When Ti2Tl2O7 (No. 227) is calculated with r2SCAN, the density is 7.87 g cm⁻³, the energy relative to competing phases is 85 meV per atom, the atomization energy per atom is 5.13 eV per atom and the DOS at the Fermi level is 0.03 per eV per atom.
We ran r2SCAN+rVV10 on an ordered K0.4Na0.6N3(001) slab (No. 12) and found that its VBM depth below vacuum is 4.80 eV.